With HSE06, we obtain for a complex of beryllium at the gallium position and oxygen at the arsenic position (Be_Ga–O_As) in GaAs (charge -1, spin 1/2, about Cs symmetry, nucleus: Be with 1 O at 1.62 Å and 3 As at 2.32 to 2.47 Å, part of the defect, 3.75 Å from the atom with the most spin) (remark: this charge is never the stable one) a principal ⁹Be hyperfine coupling smallest in magnitude of 0.23 MHz, a middle in absolute value of the three ⁹Be principal hyperfine couplings of -0.38 MHz and a principal ⁹Be hyperfine coupling largest in magnitude of 0.44 MHz.